Within LDA, NbFe6Ge4Si2 (space group P6/mmm) (remark: doubtful: it includes the strain energy of another functional's geometry) is found to have a heat of formation of -0.37 eV per atom. Within HSE06, BaAuSn (space group P6_3/mmc, No. 194) (remark: doubtful: it includes the strain energy of another functional's geometry) is found to have a heat of formation of -0.68 eV per atom.